With transition-state theory with Eckart tunneling on r2SCAN-D4//ωB97X-D3(BJ), we obtain for the gas-phase silylation Pt(MeCp)(CH3)3 + SiHCl3 → Pt(SiCl3)(MeCp)(CH3)2 + CH4 (remark: not checked against measurements; part of the path wasn't followed, so the barrier may be higher) a log10 of the bimolecular rate constant in cm³/(molecule·s) at 100 °C (high-pressure limit) of -29.8, a log10 of the bimolecular rate constant in cm³/(molecule·s) at 200 °C (high-pressure limit) of -26.8, a log10 of the bimolecular rate constant in cm³/(molecule·s) at 300 °C (high-pressure limit) of -24.8 and a log10 of the bimolecular rate constant in cm³/(molecule·s) at 400 °C (high-pressure limit) of -23.3.